First-principles data

Compound; Symmetry; Case; Theory; Remark; Result; measured
titanium dioxide; P4_2/nmc, no. 137; -; r2SCAN0; -; calculated band gap 5.1 eV; TiO2 (phase not stated): band gap = 3.05 eV (at T above 800 K)
rhombohedral aluminum carbide; -; substitutional Ge impurity at the Al site (site 1 of 2), site fraction 1/16; revPBE; -; "calculated widest gap near the Fermi level 1.260 eV; calculated gap between filled and empty levels 0.000 eV"; undoped Al4C3 (R-3m): band gap = 3.0 eV (approximate value)
(110) ordered In0.5Ga0.5Se surface; P4/mmm, no. 123; 11.3 Å thick film; PBEsol+D3(BJ); doubtful: it includes the strain energy of another functional's geometry; surface energy 0.6 J/m²; -
Al4Ga2PAs2Sb3; Pm, no. 6; -; PET-OMat-S (machine-learned potential); -; "longitudinal speed of sound in a polycrystal 4.910 km/s; transverse speed of sound in a polycrystal 2.844 km/s; elastic Debye temperature 316.2 K"; -
(110) RuNiSi2 surface; P4/mmm, no. 123; 4.1 Å thick film; DFT (PBEsol); -; "mean distance to the nearest neighbour 2.402 Å; distance between the film's outermost nuclei 2.069 Å; shortest distance between two atoms 2.382 Å"; -
tetragonal barium tetrafluorostannate; -; sheet, 1 layer thick; PBE+D3(BJ); -; cleavage energy 0.3 J/m²; -
1T-titanium diselenide; P-3m1, no. 164; neutral Ti vacancy, supercell size: 27 atoms; r2SCAN+D3(BJ)-ATM; -; density of states within about 0.4 eV of the Fermi level 0.354 states/eV per atom; -
(11-20) ordered GaAs0.8Sb0.2 surface; R3m, no. 160; 4.1 Å thick film; WC; doubtful: it includes the strain energy of another functional's geometry; surface energy 0.5 J/m²; -